According to GAM, Zn-site Li (Li_Zn) in TiZnIn2 in P4/mmm, no. 123 (substituted fraction x = 1/8) (remark: doubtful: it includes the strain energy of another functional's geometry) has a substitution energy E_sub of 0.04 eV.
According to r2SCAN, BaMgAl2Si in Imm2, no. 44 has a formation energy from the elements of -0.30 eV per atom.
At the r2SCAN level, the CsRbPdS2 (0 1 0) surface in Imm2, no. 44 (11.0 Å slab) shows an electron affinity χ of 3.42 eV.
At the HSE06 level, Sn3PtS3Se5 in P3m1 shows a calculated largest gap near E_F of 0.858 eV and a calculated ε(lowest unoccupied) − ε(highest occupied) of 0.858 eV.
According to LDA, Hg8Se3STe4 in C2, no. 5 has a mixing enthalpy with respect to I-42d Hg2SeTe and I-42d Hg2STe of 0.965 meV/atom.
According to PBEsol, the LaPd4In2 (1 0 1) surface in I4/mmm, no. 139 (13.1 Å slab) has a calculated E_g of 0.00 eV.
At the WC level, Tl-site Hg (Hg_Tl) in Na2TlInS4 in P2/m, no. 10 (substituted fraction x = 1/4) shows a cell spin magnetic moment of 0.999 Bohr magnetons and a maximum spin magnetic moment on a single atom of 0.162 Bohr magnetons.
At the HSE03 level, the MgRuO4 (0 0 1) surface in P2/c, no. 13 (5.0 Å slab) (remark: doubtful: it includes the strain energy of another functional's geometry) shows a surface energy of 0.52 J/m^2.
According to optB88-vdW, La5Cu2Bi in I4/mcm, no. 140 has a DOS near E_F (about ±0.4 eV) of 1.202 states/eV per atom.
According to r2SCAN, Sb-site P (P_Sb) in Ga3As2Sb in P-4m2, no. 115 (substituted fraction x = 1/4) has a unit cell dimension a of 4.081 Å, a c of 17.28 Å, a mean dopant–neighbour distance over the 4 closest atoms of 2.394 Å and a change in average atomic volume of -3.058 %.
According to HSE06, CsMnBiCl6 in P312, no. 149 has a calculated largest gap near E_F of 4.796 eV, a calculated ε(lowest unoccupied) − ε(highest occupied) of 4.796 eV and a maximum spin magnetic moment on a single atom of 4.636 Bohr magnetons.
At the SevenNet-0 (machine-learned potential) level, Hf3TiP4 in P3m1 shows an elastic tensor component C44 of 92.39 GPa, a ν_VRH of 0.303, a longitudinal wave velocity of the polycrystalline aggregate of 4.884 km s⁻¹, a polycrystalline transverse sound velocity of 2.595 km s⁻¹ and a Debye temperature from elastic constants of 332.6 K.
According to r2SCAN, Pt-site Pb (Pb_Pt) (next to 2 Cu and 10 Pt) in Pt7Cu in Fm-3m, no. 225 (3.57% Pb doping) has a unit cell dimension a of 7.846 Å, a mean dopant–neighbour distance over the 12 closest atoms of 2.815 Å and a change in average atomic volume of 1.492 %.
At the HSE06 level, Mg2Zn3Se2Te3 in Cm shows a calculated largest gap near E_F of 1.625 eV and a calculated ε(lowest unoccupied) − ε(highest occupied) of 1.625 eV.
At the WC level, a (001) slab of Nb2Co7 (t ≈ 12 Å, outermost Co atoms replaced with Cu) shows a DOS near E_F (about ±0.2 eV) of 1.161 states/eV per atom, a DOS spin polarization near E_F of -39.45 % and a maximum spin magnetic moment on a single atom of 0.916 Bohr magnetons.
According to PBEsol, Rh2Zn4GeSi in P-6m2, no. 187 (remark: without LO-TO splitting) has a highest phonon wavenumber at q = 0 (without LO–TO splitting) of 366 cm^-1.
At the PBEsol level, Ge-site In (In_Ge) in K3H2GeNO3 in P-1, no. 2 (substituted fraction x = 1/4) shows a cell spin magnetic moment of 1 Bohr magnetons and a maximum spin magnetic moment on a single atom of 0.330 Bohr magnetons.
At the r2SCAN level, Ge-site Bi (Bi_Ge) in Ti5Ge3 in P-31m, no. 162 (substituted fraction x = 1/18) shows a unit cell dimension a of 7.583 Å, a c of 5.217 Å, a mean dopant–neighbour distance over the 11 closest atoms of 2.869 Å and a change in average atomic volume of 1.460 %.
According to HSEsol, a neutral Sn vacancy (next to 3 Ge and 1 Si) in SnGe2Si5 in P3m1 (48-atom cell) has a DOS near E_F (about ±0.4 eV) of 0.119 states/eV per atom.
According to r2SCAN+rVV10, Pb-site Sb (Sb_Pb) (site 1 of 2) in Pb7SnS8 in I4/mmm, no. 139 (substituted fraction x = 1/14) (remark: doubtful) has a substitution energy E_sub of 1.60 eV.
According to LDA, the LiC2HO2 (0 1 0) surface in P-1, no. 2 (14.1 Å slab) has an electron affinity χ of 3.64 eV.
According to MVS, a neutral Al vacancy (5-fold site) in Ba2In5Al3 in P-4m2 (30-atom cell) has a DOS near E_F (about ±0.4 eV) of 0.308 states/eV per atom.
According to OFR2, MgLa2Si2 in P4/mbm, no. 127 has a DOS near E_F (about ±0.4 eV) of 0.398 states/eV per atom.
According to B3PW91, S substituting for Se in 1T-HfSe2 in P-3m1 (1 in 18) has a calculated largest gap near E_F of 1.569 eV and a calculated ε(lowest unoccupied) − ε(highest occupied) of 1.569 eV. In the lab, undoped HfSe2 (P-3m1) shows a band gap of 1.1 eV.
At the r2SCAN+D3(BJ) level, the Ti2AlO5 (0 0 1) surface in Cmcm, no. 63 (4.8 Å slab) shows a DOS near E_F (about ±0.2 eV) of 0.556 states/eV per atom.
According to r2SCAN, Pu-site Zr (Zr_Pu) (next to 6 B, 2 Pu and 12 Rh) in Pu2Ir3Rh3B4 in P6/mmm, no. 191 (substituted fraction x = 1/4) (remark: doubtful: it relaxed to a cell whose proportions differ from the given one's by over 8%) has a DOS near E_F (about ±0.4 eV) of 0.640 states/eV per atom, a DOS spin polarization near E_F of 56.53 %, a cell spin magnetic moment of 16.88 Bohr magnetons and a maximum spin magnetic moment on a single atom of 4.934 Bohr magnetons.
According to mTASK, the Al2PAs (1 0 0) surface in Pca21, no. 29 (6.8 Å slab) has a valence band maximum below the vacuum level of 6.01 eV.
At the HSE06 level, Ca2NiWO6 in P21/c, no. 14 shows a minimum nearest-neighbour distance of 1.908 Å.
According to PET-OMat-S (machine-learned potential), CoPt6Ni5 in Cmmm, no. 65 (remark: without LO-TO splitting) has a highest phonon wavenumber at q = 0 (without LO–TO splitting) of 235 cm^-1.
At the r2SCAN level, AgInTe2 in P-4m2 shows a unit cell dimension a of 4.549 Å and a c of 6.583 Å.
According to vdW-DF-C09, the Ca2AgN (0 0 1) surface in Cmcm, no. 63 (4.9 Å slab) has a surface energy of 0.94 J/m^2.
According to PBEsol, the LaCo2Zn5 (0 1 0) surface in Immm, no. 71 (7.2 Å slab) (remark: doubtful) has a DOS near E_F (about ±0.2 eV) of 0.598 states/eV per atom.